Simulation summary

CaAl2O4 [Pmmn] by r2SCAN+U ΔSCF, scaled to measurement => estimated energy of Ce³⁺'s lowest 4f-5d absorption 3.30 eV